Simulation summary

At the SevenNet-0 (machine-learned potential) level, a neutral Mo monovacancy in MoRh2 [Cmcm] (36-atom supercell, Rh-rich conditions) shows a formation energy of 1.53 eV.

At the PET-MAD-S 1.6 (machine-learned potential) level, an Al5NbRh4(110) slab [P4/mmm] (t_film = 4.2 Å) shows a surface energy of 2.08 J/m².

At the HSEsol level, the (001) surface of RbInPo [Cmcm] (11.0 Å film) (remark: doubtful: this k-mesh is coarse for a metal) shows an electron affinity of 2.75 eV.

According to DFT-LDA, a Mn substitutional on Si (next to 3 Ge and 1 Si) in GeSi [Cm] (1 in every 18 substituted) has a net spin moment of the cell of 3.002 μB and a largest spin moment on one atom of 3.046 μB.